monoclinic In$_3$SiCN$_3$ (No. 6) (lattice fixed to that of Ga$_3$SiCN$_3$) was studied in r2SCAN+D4, where its computed band gap equals 2.16 eV. V4GaGeC2 (P-6m2) was studied in DFT (PBEsol), where its bulk modulus K equals 196 GPa. tetragonal IrTa$_7$ (No. 139) was studied in SevenNet-0 (machine-learned potential) (remark: without LO-TO splitting), where its top zone-centre optical mode equals 123 1/cm. Within PET-OMat-S (machine-learned potential), In3AlSb3As (Cm) (remark: without LO-TO splitting) is found to have a top zone-centre optical mode of 304 1/cm. Within DFT (PBEsol), RbPI6 (C2/m) is found to have a mass density of 4.273 g/cm3, a mean distance to the closest neighbouring atom of 2.810 Å, a length of lattice vector a of 11.06 Å, a lattice parameter b of 9.153 Å, a lattice parameter c of 8.300 Å and a conventional-cell β of 125.7 °. rhombohedral AlPt$_2$La (No. 166) was studied in PET-OMat-S (machine-learned potential), where its bulk modulus K equals 100 GPa. Within LDA+SOC, cubic BiFePbSrO$_6$ (No. 216) (remark: not the ground state; doubtful: the result may owe much to the strain of another method's geometry) is found to have a D(E) averaged from about 0.2 eV below to about 0.2 eV above E$_F$ of 0.336 states/eV per atom and a largest local spin magnetic moment μ$_{spin}$ of 2.328 μ_B. Within DFT (PBEsol), tetragonal Ca$_4$AsSbO (No. 107) (+1.6% equibiaxial strain in (100)) (remark: without LO-TO splitting) is found to have a top zone-centre optical mode of 392 1/cm. Within MACE-MPA-0 (machine-learned potential), Ti2InN (R3m) is found to have a lowest ω$_{opt}$(Γ) (< 0 if imaginary) of 86.64 1/cm. Within mBJ, monoclinic ordered ZnSnAs$_{1.5}$Sb$_{0.5}$ (No. 5) is found to have a computed band gap of 0.50 eV. Hf2WPd (Cmmm) was studied in SevenNet-l3i5 (machine-learned potential), where its V/N equals 18.3 Å^3/atom. AlPO3Se (P1) was studied in r2SCAN meta-GGA, where its lowest ω$_{opt}$(Γ) (< 0 if imaginary) equals 71.08 1/cm, its mean high-frequency relative permittivity equals 2.861 and its static refractive index n(0) averaged over directions equals 1.691. Within DFT (PBEsol), Z-phase CrTaN (+0.75% equibiaxial strain in (001)) is found to have a computed band gap of 0.00 eV. Within r2SCAN meta-GGA, monoclinic CoZr$_2$Si$_2$ (No. 12) (ε_[010] = -0.8%, uniaxial) is found to have a computed band gap of 0.00 eV. Within rev-vdW-DF2, monoclinic Pb$_4$AtI$_7$ (No. 8) (remark: doubtful: it includes the strain energy of another functional's geometry) is found to have an E$_{form}$ of -0.91 eV/atom. orthorhombic SnAgBaSb (No. 63) was studied in MACE-MPA-0 (machine-learned potential) (remark: without LO-TO splitting), where its top zone-centre optical mode equals 150 1/cm.